Cr4Fe2AlGa (Pmmn, orthorhombic) (-3% biaxial strain in the (010) plane) was studied in DFT (r2SCAN), where its longest distance from Ga to its first shell of neighbours equals 2.771 Å and its strain normal to the (010) plane equals 2.017 %.
Within DFT (PBEsol), strontium digallide (P6/mmm, hexagonal) (+1.5% uniaxial strain along [1-100]) is found to have a volume of 25 Å³/atom.
Fe2AgS4 (Fd-3m, cubic) was studied in DFT (PBEsol) (remark: not the ground state), where its net moment equals 0.3 μB/atom.
Within DFT (PBEsol), nickel titanium trioxide (R32, rhombohedral) (remark: not the ground state) is found to have a mean electron mass of 2.04 m_e.
Sr2CrNbO6 (C2/m, monoclinic) (spins ferromagnetic) was studied in LDA+U, where its largest spin moment on one atom equals 2.695 μB.
Ti2V3Mo (R-3m) was studied in SevenNet-0 (machine-learned potential) (remark: doubtful: it relaxed to a cell whose proportions differ from the given one's by over 8%), where its lowest optical phonon at the zone centre (negative if imaginary) equals 90.52 cm⁻¹.
ScAuPd4 (F-43m) was studied in PET-OMat-S (machine-learned potential), where its energy of formation equals -0.5 eV/atom.
Within PET-MAD-S 1.6 (machine-learned potential), KTcCl6 (R-3m, rhombohedral) is found to have an energy of formation of -1.1 eV/atom.
Al2Mo2AgCu3 (P4mm, tetragonal) was studied in DFT (PBEsol), where its theoretical band gap equals 0.0 eV.
Within MACE-MPA-0 (machine-learned potential), CrPtAl (P63/mmc) (remark: not the ground state) is found to have a shear modulus (Hill average) of 59.00 GPa, a Young's modulus (Hill average) of 155.4 GPa, an elastic constant C11 of 301.5 GPa, an elastic constant C12 of 138.8 GPa, an elastic constant C13 of 85.58 GPa and an elastic constant C33 of 152.0 GPa.
Within DFT (LDA), WCo2Zn (P4/mmm, tetragonal) is found to have an energy of formation of -0.1 eV/atom.
rutile titanium(IV) oxide was studied in DFT (PBEsol), where its shear modulus (Hill average) equals 110.2 GPa, its Young's modulus (Hill average) equals 284.6 GPa, its elastic constant C11 equals 275.3 GPa, its elastic constant C12 equals 197.8 GPa and its elastic constant C13 equals 161.0 GPa. In experiments on TiO2 (P42/mnm), the shear modulus is 112.04 GPa (rutile, single crystal, 298 K, Hill average from single-crystal constants, ultrasonic pulse), the Young's modulus is 284.2 GPa (rutile, polycrystal, 298 K), the C11 is 271.43 GPa (rutile, single crystal, 298 K), the C12 is 176 GPa (rutile, single crystal, 293 K) and the C13 is 147 GPa (rutile, single crystal).
Cd2LaAuTe4 (P2/m, monoclinic) was studied in hybrid DFT (HSE06), where its theoretical band gap equals 0.0 eV.
Within rev-vdW-DF2, Ca2Ru2Zn (Immm, orthorhombic) is found to have an energy of formation of -0.1 eV/atom.
Ir3Pd (Pmmn) was studied in AM05, where its density of states within about 0.2 eV of the Fermi level equals 1.510 states/eV per atom.
Within DFT (PBEsol), W2Au (I4/mmm, tetragonal) is found to have a density of states within about 0.2 eV of the Fermi level of 0.681 states/eV per atom and a mean Fermi velocity of 5.308 10⁵ m/s.